Calculated properties

| Formula | Space group | Case | Functional | Remark | Result |
|---|---|---|---|---|---|
| LaNb2Al4 | I4/mmm | (100)-oriented surface, film 3.5 angstroms in thickness | r2SCAN+SOC | - | density of states within about 0.2 eV of the Fermi energy 1.194 states/eV per atom |
| Ca2Pd4AgSb3 | P-4m2 | neutral Pd-on-Sb antisite (4-fold site), 30-atom cell | r2SCAN | - | density of states within about 0.4 eV of the Fermi energy 0.457 states/eV per atom |
| hafnium germanate | P-421m | (100)-oriented surface, film 11.6 angstroms in thickness | PBEsol | - | E_vac − E_VBM 7.58 eV |
| CaMgGa3 | I-4m2 | (100) surface, 6.3 Å film | r2SCAN | doubtful: the cells may differ in a second way, such as a distortion that only some of them made, so their differences needn't come from the stated change | surface energy γ 1.03 J/m2 |
| HfTaGe | I4/mmm | (100)-oriented surface, film 7.7 angstroms in thickness | HSE06 | - | WF 4.29 eV |
| Zr3SSe5 | P31m | 2D form, 2 ML | rev-vdW-DF2 | - | EA 5.43 eV |
| Au4Cu5Zn | C2/m | (010) surface, 7.7 Å film | HSEsol | - | WF 4.68 eV |
| IrPd3Ge2Si2 | Pm | tin substituting for germanium (site 1 of 2), on 1 of 8 sublattice sites | PBEsol | - | density of states within about 0.4 eV of the Fermi energy 0.256 states/eV per atom |